r²SCAN+rVV10 run on tin-doped ZrO2 in the polar Pca2_1 phase, Sn on 6.25% of cation sites, (111) film, 0% epitaxial strain, one Zr30Sn2O64 SQS supercell finished: mass density = 6.124 g/cc, effective polar-mode frequency = 304 cm-1
DD-PBE0 on HSE06 geometries run on wurtzite AlN [P63mc, no. 186], Hf–Li complex (Hf_Al–Li_Al), charge 0, spin 1/2, about C1 symmetry, nucleus: Hf with 5 N at 1.97 to 2.81 Å, part of the defect, 4.45 Å from the atom with the most spin finished: site spin magnetisation (Voronoi-cell integration) = 0.001 electrons